{"compound": "intermetallic LiZrRhSn", "space_group": "No. 216", "method": "DFT (LDA)", "volume per atom [Å3/atom]": 16.0}
{"compound": "intermetallic ZrIr2Zn", "space_group": "No. 123", "method": "PET-OMat-S (machine-learned potential)", "lowest zone-centre optic mode frequency (negative when imaginary) [cm^-1]": 115.4}